TaWS3Se in Pm, sheet, 1 layer | HSE06+D3(BJ) | calculated E_gap: 0.0 eV
Ta5Mo4Pt intermetallic in P4/mmm, (101) surface plane, 12.6 Å thick layer | HISS | calculated E_gap: 0.0 eV
ε-Ni3N, (11-20) surface plane, 4.5 Å thick layer | HSE06 | calculated E_gap: 0.0 eV
palladium telluride (Pd3Te), (110) surface slab, thickness ~14 Å, Zr replacing the outermost Pd atoms | HSEsol | calculated E_gap: 0.0 eV
Au2GeO3 in Cc | evGW0@PBEsol | calculated E_gap: 1.7 eV
HfAuCuIn in F-43m | HSE06 | calculated E_gap: 0.0 eV
Ti2WRu intermetallic in P4/mmm | HSE06 | calculated E_gap: 0.0 eV
Ta2CoNi5Al4 intermetallic in I4/mmm | HSE06 | calculated E_gap: 0.0 eV
cesium zinc bromide (CsZnBr3) in C2/m, (110) surface plane, 7.7 Å thick layer | PBEsol | calculated E_gap: 4.0 eV
strontium calcium chromium oxide (SrCaCr2O8) in I-4m2, (100) surface plane, 7.4 Å thick layer | HSEsol | calculated E_gap: 4.2 eV
Ni2Ti2GeSi in Pmc2_1, (010) surface plane, 21.1 Å thick layer | HSE06 | calculated E_gap: 0.0 eV
Fe2Co2Ni in R3m, (11-20) surface, 6.2 Å film | AM05 | calculated E_gap: 0.0 eV